Calculated properties

Pca2_1 ZrO2 (101) slab in vacuum (8 cation layers), polar axis c, at +3% biaxial strain, bare / r2SCAN+rVV10 (remark: not checked against measurements; it may have no barrier to the lower form; only metastable) / vacuum level at the polarization's positive face minus that at its negative face: -0.89 eV
wurtzite ZnO co-doped with Li (4.17% of cation sites) and Ga (4.17% of cation sites), stress-free, one quasi-random Zn44Li2Ga2O48 cell / r2SCAN+rVV10 (remark: not checked against measurements) / static permittivity perpendicular to c (at fixed strain): 8.64 / static permittivity along c (at fixed strain): 9.47
a shorted capacitor of polar (Pca21) Hf0.5Zr0.5O2 (001) between W(110) electrodes, 8 cation planes thick, ordered alloy, bcc W strained to fit the film, abrupt single-domain model, polarization counted from cubic fluorite, with 1 O added for each outermost cation at its top interface, polarized away from the top interface / LDA on r2SCAN+rVV10 geometries (remark: not checked against measurements) / out-of-plane electric field in the film (negative if it opposes the polarization): -1.1 MV/cm
Cr3Si (Pm-3n, cubic), Si lattice sites left vacant at random, 6.2 per 100 lattice sites, or 25% of the Si sites / DFT-PBEsol / root-mean-square displacement of the atoms from their lattice sites: 0.05 Å / largest principal strain against the perfect crystal at equal volume (in any cell, uncertain by up to 2 points): 0.1 %